Simulation summary

Task: estimate the HSE06 result for CuAgCdGeS$_2$Te$_2$ [C2, monoclinic].
Answer: computed E$_g$ (direct) 0.756 eV

Q: What does SCAN give for In$_2$CO [I-42d, tetragonal] (remark: doubtful: the gap is so narrow that the bands may be crossed or inverted)?
A: The computed E$_g$ (direct) is 0.116 eV.

When BeTe (F-43m) is measured, the smallest direct gap is 4.1 eV (zinc blende, 300 K, optical reflection).
Q: What does revPBE0 give for beryllium telluride (BeTe) [F-43m, cubic]?
A: The computed E$_g$ (direct) is 5.214 eV.

Q: What does evGW0@PBEsol give for BaMg$_2$O$_3$ [Immm, orthorhombic]?
A: The computed E$_g$ (direct) is 5.412 eV.